| formula | space group | theory | result |
|---|---|---|---|
| Ni2Ba2KF9 | R3m | hybrid DFT (HSE06) | theoretical band gap Eg 6.38 eV |
| SrRhP | P213 | DFT (r2SCAN) | principal component of the electric field gradient at the strontium site -1.99 ×10²¹ V/m²; EFG asymmetry parameter η at the Sr site 0.00; Sr NQCC (absolute value) 14.7 MHz; highest NQR transition frequency for Sr 2.44 MHz; principal component of the electric field gradient at the rhodium site 6.40 ×10²¹ V/m²; EFG asymmetry parameter η at the Rh site 0.00 |
| MoCu2O5 | C2/m | DFT (r2SCAN) | effective electron mass at 19° to the a* axis 6.2 m0; electron effective mass along b 7.0 m0; effective mass of electrons at an angle of 19° to the crystallographic c axis 11 m0 |
| Zn3Au2Pd4 | C2/m | DFT (r2SCAN) | DOS at EF with SOC 0.32 per eV per atom |
| lintisite (Na3LiTi2Si4O14·2H2O) | - | hybrid DFT (HSE06) | theoretical band gap Eg 5.41 eV |
| GaInZnTe2Se2 | C2 | hybrid DFT (HSE06) | theoretical band gap Eg 1.75 eV |
| FeZr5Sb2 | I4/mcm | r²SCAN + spin-orbit coupling | spin magnetisation 0.19 T |
| Sn3Ir2 | C2/c | DFT (r2SCAN) | CIE L* 74; CIELAB a* -2; CIELAB b* (+ yellow, − blue) 2; metric chroma C*ab 2 |
| TlInGa2F8 | P-3m1 | r²SCAN + spin-orbit coupling | spin-splitting energy ΔE (VB) 0.00 meV; valence-band spin-splitting coefficient α 0.00 eV Å; magnitude of the conduction-band spin splitting 0.00 meV; conduction-band spin-splitting constant α 0.00 eV Å |
| B2 ReTi | - | DFT (r2SCAN) | reflectivity at 450 nm 47 %; reflectivity at 550 nm 45 %; reflectivity at 633 nm 43 %; reflectivity at 650 nm 42 % |
| Y3Rh2Sn3 | P-62m | DFT (r2SCAN) | hyperbolic window width 0.00 eV; average interband dielectric loss factor ε″ over the 800–2500 nm band 42 |
| NiZrSc4 | P4/mmm | DFT (r2SCAN) | nearest-neighbour bond length d(Sc–Ni) 2.71 Å; Sc–Sc nearest-neighbor distance 3.05 Å; Zr–Zr nearest-neighbor distance 3.17 Å |
| Np2PbO8 | C2/m | r²SCAN shifted to the HSE06 gap | theoretical optical absorption onset relative to Eg 0.24 eV; optical absorption edge at 10 μm⁻¹ (direct transitions only) 2.79 eV; 589 nm absorption coefficient due to k-conserving transitions 0.00 per μm; η_max of an ideal 0.5 μm thick solar cell (direct transitions only) 14.1 % |
| La2Fe2In | P4/mbm | DFT (r2SCAN) | site-projected magnetic moment of La -0.24 μ_B; site-projected magnetic moment of Fe 2.57 μ_B; site-projected magnetic moment of In -0.07 μ_B |
| Au2Ag3Ba | P6/mmm | DFT (r2SCAN) | interband ε2 at 3 eV 3.8; interband ε2 at 5 eV 5.0 |
| LaRuSn2 | P21/m | DFT (r2SCAN) | average Bader charge of La 1.50 e; average Bader charge of Ru -0.97 e; average Bader charge of Sn -0.27 e |